First-principles data

Q: What does rev-vdW-DF2 give for an ordered monolayer of the thiol C11H22S (R-SH → RS* + H*, R = undec-10-enyl, H* on a surface anion) on clean monoclinic HfO₂(-111) (molecular coverage 4.58 nm⁻², 2 per periodic cell) (remark: not checked against measurements; protons moved, so the layer isn't quite the equation's product)?
A: The energy of reaction per attached molecule starting from the unfunctionalised substrate and the gas (negative if downhill) is -1.92 eV and the areal reaction energy ΔE/A (uncoated surface and gas as reference, ΔE < 0 favorable) is -8.8 eV/nm².

Task: estimate the LDA result for wurtzite AlN with Gd on 33.3% of the cation sites ((0001) film at +3% biaxial strain, one quasi-random Al32Gd16N48 cell) (remark: the same calculation in r2SCAN+rVV10 missed its lab check).
Answer: ordinary component of the high-frequency dielectric tensor, E ⊥ c 5.92 and electronic contribution-only relative permittivity ε∞,33, 3 ∥ c 6.00

Task: estimate the transition-state theory on optB88-vdW//r2SCAN+rVV10 result for the reaction N-H* + Ru(acac)3 → N-Ru(acac)2* + Hacac (Ru(acac)3 = tris(acetylacetonato)ruthenium) at a full inhibitor layer of acetic acid (bound by AcOH + NH2* → C2H3O2* + NH3; 4.3 per nm²) on amorphous Si₃N₄ with surface densities of 4.3 NH₂ and 4.3 NH per nm² (1.16 nm² surface unit cell, gas-phase pressure of 10 Pa) (remark: not checked against measurements; from a constrained structure, not a true saddle; its edge-sharing tetrahedra may be unusually reactive; one patch of a glass that a learned potential made; the slab has a lower form; with estimated vibrations).
Answer: log10 of the reaction probability at 250 °C -33.3

Task: estimate the r2SCAN-D4//ωB97X-D3(BJ) result for the gas-phase oxidative addition Ni(CO)3 + SiH2Cl2 → Ni(SiH2Cl)Cl(CO)3 (remark: the same calculation in ωB97M-V missed its lab check on transition metals' reaction enthalpies; a species has a lower, rearranged form; the path may end in a higher isomer of the product).
Answer: enthalpy of reaction at 298 K 50.2 kJ/mol